First-principles data

Sc2MgRh3 (P4/mmm) / r²SCAN / mean net atomic charge of Sc from Bader analysis 1.56 e / mean net atomic charge of Mg from Bader analysis 1.58 e / mean net atomic charge of Rh from Bader analysis -1.57 e
trigonal barium palladium germanide (Ba2PdGe6) (P-3m1) / r²SCAN / mean net atomic charge of Ba from Bader analysis 1.29 e / mean net atomic charge of Pd from Bader analysis -0.62 e / mean net atomic charge of Ge from Bader analysis -0.33 e
FeNi12In3 (P4/mmm) / r²SCAN / mean net atomic charge of Fe from Bader analysis 0.52 e / mean net atomic charge of Ni from Bader analysis -0.18 e / mean net atomic charge of In from Bader analysis 0.54 e
BaSrOTe (P4/nmm) / r2SCAN+rVV10 / mean net atomic charge of Ba from Bader analysis 1.39 e / mean net atomic charge of Sr from Bader analysis 1.53 e / mean net atomic charge of O from Bader analysis -1.50 e / mean net atomic charge of Te from Bader analysis -1.42 e
LiTl2CuCl4 (Fddd) / r2SCAN+rVV10 / mean net atomic charge of Li from Bader analysis 0.88 e / mean net atomic charge of Tl from Bader analysis 0.75 e / mean net atomic charge of Cu from Bader analysis 0.60 e / mean net atomic charge of Cl from Bader analysis -0.75 e
monoclinic SrBi(CO3)2 (C2/c) / r²SCAN / mean net atomic charge of Sr from Bader analysis 1.68 e / mean net atomic charge of Bi from Bader analysis 1.43 e / mean net atomic charge of C from Bader analysis 2.33 e / mean net atomic charge of O from Bader analysis -1.29 e
Sc4Hf3NbN8 (R-3m) / r²SCAN / mean net atomic charge of Sc from Bader analysis 1.79 e / mean net atomic charge of Hf from Bader analysis 2.17 e / mean net atomic charge of Nb from Bader analysis 1.81 e / mean net atomic charge of N from Bader analysis -1.93 e
tetragonal barium platinum copper germanide (Ba2Pt3CuGe4) (P-4m2) / r²SCAN / mean net atomic charge of Ba from Bader analysis 1.28 e / mean net atomic charge of Pt from Bader analysis -1.04 e / mean net atomic charge of Cu from Bader analysis -0.05 e / mean net atomic charge of Ge from Bader analysis 0.15 e